Calculated properties

Within r²SCAN on r²SCAN+rVV10 geometries, a C atom (in C6H18N3Zr; bonded to 3 H and N; one of 6 alike) of reacted Zr(NMe2)4 (split into C6H18N3Zr (on Hf and O) and C2H7N (with H from the slab, with no bond to the surface)) on hydroxylated monoclinic HfO2(-111) surface (2.3 terminal OH/nm², 2.3 bridging OH/nm²) (surface coverage 0.76 nm⁻²) (remark: other products may be lower) is found to have a Bader charge of C (ground state) of 0.45 e, a Bader charge of C (with the core hole, counting its charge) of -0.73 e, an adsorbate's gain of Bader electrons with the core hole (which overstates the charge transfer) of 0.19 and a range of the initial-state C 1s shifts over the like atoms (highest less lowest) of 0.25 eV.
Within r²SCAN on r²SCAN+rVV10 geometries, a C atom (bonded to 3 H and O) of intact adsorbed MeOH on a-Al2O3 with F coverage of 7.2 nm⁻² (surface coverage 0.90 nm⁻²) (remark: one small patch, and a learned potential made the glass; the surface is metastable, as it has a lower form) is found to have a Bader charge of C (ground state) of 0.40 e, a Bader charge of C (with the core hole, counting its charge) of -0.63 e and an adsorbate's gain of Bader electrons with the core hole (which overstates the charge transfer) of 0.09.
A defect pair of a Ge dopant on a Si site and H in an interstitial position in 4H-silicon carbide (P63mc) (4H polytype, +1 charge state, Si site with 4 C neighbors at 1.89–1.90 Å) was studied in r2SCAN meta-GGA, where its Bader charge of C (one atom 0.5 Å from the defect's centre) equals -2.15 e, its Bader charge of Si (one atom 2.1 Å from the defect's centre) equals 2.76 e, its Bader charge of Si (mean over 2 atoms 2.2 Å from the defect's centre) equals 2.77 e, its Bader charge of C (mean over 2 atoms 2.8 Å from the defect's centre) equals -2.44 e, its Bader charge of C (one atom 2.9 Å from the defect's centre) equals -2.43 e and its Bader charge of C (one atom 3.3 Å from the defect's centre) equals -2.75 e.
A C atom (bonded to 3 H and C; one of 2 alike) of gaseous methoxo(methyl)bis(methylcyclopentadienyl)hafnium (Hf(MeCp)2Me(OMe)) (isolated molecule) was studied in r²SCAN on r²SCAN+rVV10 geometries, where its Bader charge of C (ground state) equals 0.08 e, its Bader charge of C (with the core hole, counting its charge) equals -1.12 e and its range of the initial-state C 1s shifts over the like atoms (highest less lowest) equals 0.09 eV.